| crystal | system | method | remark | lower bound of log10 of the oxidized-Mo-to-SiO2 uptake-rate ratio at 250 °C | lower bound of log10 of the oxidized-Mo-to-SiO2 uptake-rate ratio at 400 °C | lower bound of log10 of the oxidized-Mo-to-SiO2 uptake-rate ratio at 550 °C | upper limit of the common logarithm of the ratio of the uptake rate on oxidized molybdenum to that on SiO2 at 250 °C | upper limit of the common logarithm of the ratio of the uptake rate on oxidized molybdenum to that on SiO2 at 400 °C | upper limit of the common logarithm of the ratio of the uptake rate on oxidized molybdenum to that on SiO2 at 550 °C |
|---|---|---|---|---|---|---|---|---|---|
| natively oxidised molybdenum (modelled by amorphous MoO3 with 4.1 OH per square nanometre) against amorphous SiO2 with 4.1 OH per square nanometre | initial uptake of MoO2Br2 with no inhibitor, 10 Pa precursor partial pressure | transition-state theory on optB88-vdW//r2SCAN+rVV10 (no better than guessing on published processes) | r2SCAN+rVV10 missed its lab check on sticking probabilities; first steps on ideal surfaces, not a film's selectivity; one patch of a glass that a learned potential made; the limits are for a further step that takes 1 s or no time; the slab has a lower form; this approach missed its lab check on selectivity; uptake on oxidised Mo is rough | -3.4 | -2.6 | -2.0 | 3.8 | 3.1 | 2.6 |